Computed values

CoSi2(111) without adsorbates, its outer trilayer consisting of one Co plane between two Si planes, F atom (bonded to C; one of 6 alike) of intact adsorbed hexafluoroacetylacetone (enol), surface coverage 0.91 nm⁻² by RPBE ΔSCF on r²SCAN+rVV10 geometries (remark: not checked against measurements) -> core-level F 1s binding-energy shift (relative to F bonded to C in gaseous Hhfac, 1.34 Å from its heavy neighbour, after adding the adsorbate-free surface's work function) -2.07 eV
gas-phase reaction GaH2(NEt2) → GaH + HNEt2 by CCSD(T)//PBE0-D3(BJ) (remark: not checked against measurements) -> activation enthalpy at 298 K (one step) 237.1 kJ/mol
α-gallium nitride, vacancy–As complex (V_N–As_N), charge 0, spin 1/2, about Cs symmetry, nucleus: Ga with 4 N at 1.94 to 1.96 Å, 5.56 Å from the atom with the most spin, mean of 2 alike by DD-PBE0 on HSE06 geometries (remark: the isotropic part lacks core polarization) -> isotropic ⁶⁹Ga hyperfine coupling a 35.8 MHz, axial ⁶⁹Ga hyperfine coupling b (A∥ = a + 2b) 1.73 MHz
aqueous cleavage of the Si-O bond of Si(CH=CH2)(OH)2-OSiH3 (a cluster model of a low-k film or a silane's monolayer) by H3PO4, 3 extra explicit H2O, [etchant] = 1 M, second alternative to the lowest path found, associative by ωB97M-V/SMD//B3LYP-D4 (remark: this method missed its lab check) -> Gibbs energy barrier at 25 °C (largest rise from the reactants or any minimum reached first) 93.7 kJ/mol
the gas-phase reaction PbEt4 → PbHEt3 + C2H4 by ωB97M-V (remark: not checked against measurements) -> activation enthalpy at 298 K (one step) 290.1 kJ/mol, Gibbs energy of activation at 298 K and 1 bar (one step) 299 kJ/mol, Gibbs energy of activation at 500 K and 1 bar (one step) 302 kJ/mol, Gibbs energy of activation at 700 K and 1 bar (one step) 304 kJ/mol, activation entropy at 298 K and 1 bar (one step) -30 J/(mol K)
low-density a-InGaZnO4 (ρ = 4.75 g/cm³), Zn atom (bonded to 3 O; 3.23 Å from the defect) at an O vacancy (charge +2; the missing O was bonded to 1 In, 1 Ga and 1 Zn; nearest metals Zn at 2.0 Å, In at 2.3 Å, Ga at 2.9 Å, Zn at 3.2 Å and Ga at 3.3 Å) by LAK on r²SCAN geometries (remark: such values missed their lab check; a learned potential made the glass) -> quadrupole coupling C_Q of ⁶⁷Zn 51.3 MHz
a-SiO2 with a surface OH coverage of 4.1 per nm², reaction O-H* + HBpin → O-B(pin)* + H2 (HBpin = pinacolborane), 1.45 nm² supercell by rev-vdW-DF2//r²SCAN+rVV10 (remark: r2SCAN+rVV10 missed its lab check on barriers; one patch of a glass that a learned potential made; the slab has a lower form) -> activation barrier (from the adsorbed state) 1.31 eV, transition-state energy (relative to the separated reactants) 0.33 eV
the gas-phase dissociative ionization e⁻ + SiBr(OMe)2 → SiBr(OMe)⁺ + OCH3 + 2 e⁻ by CCSD(T)//ωB97X-D3(BJ) (remark: not checked against measurements) -> thermochemical threshold energy at 0 K 11.90 eV
gaseous Al(CH2SiMe3)Cl2, name: dichloro(trimethylsilylmethyl)aluminium by ωB97X-D3(BJ) -> Hirshfeld charge on the Al atom 0.51 e, Hirshfeld charge on the trimethylsilylmethyl ligand -0.07 e, Hirshfeld charge on each Cl atom -0.21 e
second transition state in the aqueous cleavage of the Si-C bond of SiF3-CH3 (a cluster model of a low-k organosilicate) by acid hydrolysis with H3O⁺, 3 further explicit waters, etchant at 1 mol/L, associative path; at this point: Si-O forms and H transfer by B3LYP-D4/C-PCM -> Si-C distance (bond to the leaving group) 1.864 Å, magnitude of the imaginary frequency 73 cm-1, Si-O distance (forming bond) 2.699 Å, angle between the forming bond and the bond to the leaving group 78 degrees
tetragonal P42/nmc Hf0.5Zr0.5O2 with Al substituting 6.25% of the cation sites and charge-compensating vacancies on 1.56% of the O sites, coherent with the (001) plane of the polar phase at -1% biaxial strain, in its own most stable orientation, one SQS supercell (Hf15Zr15Al2O63) by r2SCAN (remark: not checked against measurements) -> calculated band gap (counting any defect levels) 4.54 eV
2L MoSe2 (3R, AbA/BcB), εxx = εyy = -4%, atomic planes listed from the bottom, A/B/C for anions and a/b/c for cations by LDA (remark: not checked against measurements) -> valence band maximum relative to the vacuum above -5.412 eV, conduction band minimum relative to the vacuum above -4.314 eV
Ni–Ta pair (neutral atoms, isolated), collision: head-on, energy: CM frame, electronic state: lowest found by scalar-relativistic Hartree-Fock (remark: not checked against measurements) -> distance of closest approach (at 300 eV) 0.849 Å, distance of closest approach (at 1000 eV) 0.644 Å, distance of closest approach (at 3000 eV) 0.4691 Å
otherwise H-covered 3C-SiC(001)-2×1, band of the bend of SiH bonded to two C and Si (the lower in wavenumber of 2 such; one mode per cell) at the reacting site before the step C2H2(g) → C2H2* (at the two atoms of one dimer (bare Si and bare Si)), cell area 1.5 nm² by rev-vdW-DF2 (remark: less sure, as it couples to atoms that were held) -> harmonic wavenumber 616 cm-1
Al(CH3)2ClF* + TiF3* → Ti(CH3)F3* + Al(CH3)ClF* step on the (110) surface of Al3Ti with Al termination by optB88-vdW//rev-vdW-DF2 (remark: this method puts whole depositions too far uphill) -> reaction energy (each species adsorbed separately) -0.60 eV
gaseous Hf(C5H5)2Cl2, from the crystal with space group P-1, 4 formula units per primitive cell, hypothetical packing copied from the Zr analogue by rev-vdW-DF2 -> dipole moment 4.30 D, lowest harmonic wavenumber 21 cm-1, mean Hf-Cl bond length 2.398 Å, mean Hf-C bond length 2.508 Å
O_i in a-In-Ga-Zn-O (In:Ga:Zn = 1:3:6), at a site where it rests at charge 0 as a peroxide ion, with O bonded to Zn at 2.04 Å, In at 2.27 Å, Zn at 2.34 Å, and O bonded to Zn at 1.99 Å, Zn at 2.12 Å by DD-PBE0 (remark: a learned potential made the glass; not checked against measurements, and a related check on crystals missed; a single hole may be bound too weakly; one site in one model) -> effective correlation energy U -0.43 eV
reaction of SiH2Cl2 with HN(CH3)2 to form SiH2ClN(CH3)2 and HCl in the gas phase by transition-state theory with Eckart tunneling on PW6B95-D3(BJ)//ωB97X-D3(BJ) (remark: the same calculation in ωB97M-V missed its lab check on rates) -> log10 of the rate constant in cm³ molecule⁻¹ s⁻¹ (100 °C, high-pressure limit) -16.4, log10 of the rate constant in cm³ molecule⁻¹ s⁻¹ (200 °C, high-pressure limit) -16.0, log10 of the rate constant in cm³ molecule⁻¹ s⁻¹ (300 °C, high-pressure limit) -15.7, log10 of the rate constant in cm³ molecule⁻¹ s⁻¹ (400 °C, high-pressure limit) -15.5
LaTiGe3 [P63/mmc], r2SCAN structure by LAK + Boltzmann transport with a constant relaxation time (remark: the same calculation in r2SCAN missed its lab check on Hall coefficients for a constant mean free path; a component's sign depends on the scattering that is assumed) -> ordinary weak-field Hall coefficient at 295 K (negative if electron-like) (field along a) 0.922 ×10⁻¹⁰ m³/C, ordinary weak-field Hall coefficient at 295 K (negative if electron-like) (field along c) -3.25 ×10⁻¹⁰ m³/C, ordinary weak-field Hall coefficient at 295 K (negative if electron-like) (averaged over directions) -0.470 ×10⁻¹⁰ m³/C
a-InGaZnO (In:Ga:Zn = 5:1:3), In atom (bonded to 6 O at 2.07 to 2.32 Å), pristine structure from quench run 1 by r2SCAN (remark: such values missed their lab check, which had only other elements; a learned potential made the glass; the sign means little, as η is near 1) -> quadrupole coupling C_Q of ¹¹⁵In -222 MHz, field-gradient asymmetry η 0.97
gaseous Mo(NtBu)H⁺, triplet, cation of: (tert-butylimido)hydridomolybdenum by ωB97M-V//ωB97X-D3(BJ) (remark: the singlet is spin-contaminated, so the true gap is probably about twice this) -> electronic energy of the singlet relative to the triplet 0.35 eV
zincblende boron phosphide [F-43m], Fe interstitial (Fe_i), chemical potentials referenced to the elemental phases by HSE06 (remark: a lower state may be missing; a hybrid suits this metal reservoir poorly; not checked against measurements) -> formation energy with Fermi level in mid gap 3.45 eV, most stable charge with Fermi level in mid gap 0.00 e, formation energy with Fermi level at valence band top (charge +1) 2.84 eV, formation energy with Fermi level at valence band top (charge 0) 3.45 eV
a-Ga-Zn-O (cation ratio Ga:Zn = 1:5), Zn atom (bonded to 4 O; 2.81 Å from the defect) at interstitial H (charge +1; as a hydroxyl; nearest metals Zn at 2.4 Å, Zn at 2.4 Å, Zn at 2.6 Å, Zn at 2.8 Å and Zn at 2.8 Å) by LAK on r²SCAN geometries (remark: such values missed their lab check; a learned potential made the glass; includes a lasting rearrangement of the glass) -> quadrupole coupling C_Q of ⁶⁷Zn -22.6 MHz
beta-Ga2O3 (C2/m) containing 1.6×10²¹ niobium atoms per cubic centimeter in place of 4.17% of its gallium atoms, neutral dopants periodically arranged on Cs sites with 6-fold oxygen coordination, undoped lattice constants from r2SCAN, SOC omitted by HSE06 on r²SCAN geometries (remark: not checked against measurements; dopant states pin the Fermi level, so the carrier count is an estimate) -> Fermi level above the conduction band edge (undoped host with as many electrons in rigid bands) 0.207 eV, density of states at the Fermi level (undoped host with as many electrons in rigid bands) 4.8e+20 per eV per cm³
gaseous Ta(OMe)2, name: dimethoxotantalum by binary-encounter-Bethe (BEB) theory on Hartree-Fock orbitals with an ωB97M-V threshold (remark: not checked against measurements; Hartree-Fock's electronic state may differ from DFT's; a ground state's spin is unsure) -> total electron-impact ionization cross section at 50 eV 13.1 Å², total electron-impact ionization cross section at 70 eV 13.8 Å², total electron-impact ionization cross section at 100 eV 13.5 Å², total electron-impact ionization cross section at 200 eV 10.8 Å², total electron-impact ionization cross section at 500 eV 6.47 Å², total electron-impact ionization cross section at 1000 eV 3.95 Å²
aqueous [Ag(NH3)(OH)], linear, singlet by ωB97M-V/SMD//B3LYP-D4 with no outer waters -> HOMO energy -9.308 eV, LUMO energy (may be a diffuse state) 0.788 eV, continuum solvation energy -103.2 kJ/mol, dipole moment 11.16 D
monoclinic gallium oxide, H–Fe complex (H_i–Fe_Ga), charge +1, spin 5/2, on the Ga site with 6 O at a mean 2.00 Å, about Cs symmetry, nucleus: O with 1 H at 1.05 Å, 2 Ga at 1.93 Å and 1 Fe at 2.16 Å, 2.16 Å from the atom with the most spin by DD-PBE0 on HSE06 geometries -> isotropic ¹⁷O hyperfine coupling a -9.67 MHz, axial ¹⁷O hyperfine coupling b (A∥ = a + 2b) -2.11 MHz, quadrupole coupling eQVzz/h of ¹⁷O 2.02 MHz, net spin on the atom (in its Voronoi cell) 0.048 electrons
Ca–Rh pair (neutral atoms, isolated), collision: head-on, energy: CM frame, electronic state: lowest found by scalar-relativistic CCSD(T) (remark: not checked against measurements) -> distance of closest approach (at 10 eV) 1.452 Å, distance of closest approach (at 30 eV) 1.262 Å, distance of closest approach (at 100 eV) 1.019 Å, distance of closest approach (at 300 eV) 0.804 Å, distance of closest approach (at 1000 eV) 0.582 Å, distance of closest approach (at 3000 eV) 0.398 Å
shorted metal-ferroelectric-metal structure of Pca2_1 Hf0.5Zr0.5O2(111) with N-terminated MoN(0001) as top and bottom electrodes, 6-cation-layer film, cation-ordered, MoN electrodes (NiAs structure) strained to the film's lattice, monodomain, sharp interfaces, polarization referenced to the cubic fluorite phase by PBEsol with a finer k-mesh on r²SCAN+rVV10 geometries (remark: the same calculation in r2SCAN+rVV10 missed its lab check; the electrode is strained by up to 5.4%; an electrode reconstructed; includes any change in the interface's bonding) -> change in the electron barrier on polarization switching (pointing away from the electrode minus toward it) 0.23 eV
electron-induced dipolar dissociation of gaseous InH2(OH) into InH2⁺ and OH⁻ by ωB97M-V//ωB97X-D3(BJ) (remark: not checked against measurements) -> thermochemical threshold energy at 0 K 8.88 eV
scission of surface-bound CHCCCCH into surface-bound CHCCC and CH on Mo(110) by RPBE//rev-vdW-DF2 -> activation barrier from the adsorbed reactant 0.52 eV
gaseous AlF2I, name: difluoroiodoaluminium by binary-encounter-Bethe (BEB) theory on Hartree-Fock orbitals with an ωB97M-V threshold (remark: not checked against measurements) -> electron-impact ionization rate coefficient (Maxwellian electrons, kT = 2 eV) 2.3e-16 m³/s, electron-impact ionization rate coefficient (Maxwellian electrons, kT = 3 eV) 1.9e-15 m³/s, electron-impact ionization rate coefficient (Maxwellian electrons, kT = 5 eV) 1.2e-14 m³/s, electron-impact ionization rate coefficient (Maxwellian electrons, kT = 10 eV) 6.2e-14 m³/s